KSrSb [F-43m] was studied in RS-DDH, where its theoretical energy gap equals 2.12 eV.

W2AlSb3 [P-4m2] was studied in HSE06, where its theoretical energy gap equals 0.00 eV.